Simulation summary

1. Ti₈O₂N₃ [C2/m, No. 12], (100) slab: r²SCAN surface formation energy 1.91 J/m2
2. Lu₈InAl₇O₂₄ [P1̄, No. 2]: r²SCAN calculated band gap E_g 5.94 eV
3. BaPb₃Co₅Mn₃F₂₄ [P1, No. 1]: HSE06 net spin moment 0.11 μB/atom
4. Re₂BC [P6̄m2, No. 187]: r²SCAN compression modulus 404 GPa
5. LiPr₂Ni₂ [P4/mbm, No. 127], (110) slab: RPBE (remark: on (110), with the saddle 0.17 eV below the gas) activation barrier E_a for dissociating gaseous N₂ on the surface, calculated with the RPBE functional 0.00 eV
6. Gd₇ScSi₆O₂₄ [R3, No. 146]: HSE06 calculated direct band gap 6.54 eV
7. Pr₂SeS₂ [Pnma, No. 62]: r2SCAN+rVV10 ΔE_f -2.35 eV per atom
8. Hg₁₀Zn₆BeTcO₁₈ [P1, No. 1]: r²SCAN calculated density 8.16 g/cm³, formation energy with respect to competing phases 218 meV per atom, cohesive energy E_c 2.94 eV per atom
9. WNi₃P₁₂ [R3̄, No. 148]: a learned potential, on a structure that the potential relaxed and DFT didn't mean atomic volume of the structure optimised with a machine-learned potential and not with DFT 15.47 A^3/atom, ΔE_f with both energy and relaxation from an ML potential instead of DFT -0.230 eV per atom, MLIP energy above competing phases (MLIP-relaxed structure, no DFT relaxation) 116 meV per atom
10. RbHf7N8 [P-3m1]: r²SCAN compression modulus 207 GPa
11. Sr₉Bi₂Te₆ [C2/m, No. 12], V_Te× defect, in the tellurium-rich limit: r2SCAN+rVV10 formation energy E_f 4.56 eV
12. YSnF₇ [P2₁, No. 4]: r2SCAN+rVV10 energy separation to the next conduction band at the CBM 1.02 eV, smallest separation ΔE_min to the next band for near-edge hole states 0.05 eV, lowest hole effective mass in any crystal direction 3.70 m_0, energy separation between the VBM and the opposite-spin valence band edge 0.00 eV, energy separation to the next band at the valence band maximum 0.14 eV
13. TaO(AsO₄) [Cc, No. 9]: r2SCAN+D4 net spin moment 0.00 μB/atom
14. La₁₅TcO₁₅Se₄S₈F [Pm, No. 6]: r²SCAN (remark: the magnetic order is undecided) max. atomic moment 3.16 Bohr magnetons, μ_0M 0.07 T, energy change from FM to the most stable non-FM ordering -1 meV per magnetic atom
15. Nb4SiC3 [P63/mmc]: r²SCAN calculated density 7.19 g/cm³, formation energy with respect to competing phases 57 meV per atom, cohesive energy E_c 7.27 eV per atom, density of states at the Fermi level 0.45 per eV per atom
16. LaPd₅ [P6/mmm, No. 191]: PBEsol calculated density 10.35 g/cm³, formation energy with respect to competing phases -22 meV per atom, density of states at the Fermi level 0.98 per eV per atom